crystal, symmetry, theory, result
LiCa4GaAs2Te3, "P2/m, monoclinic", r²SCAN+rVV10, bulk modulus 45 GPa
LiSr2AlAs2Se, "P2/m, monoclinic", DD-r²SCANH with spin-orbit coupling, theoretical energy gap 1.81 eV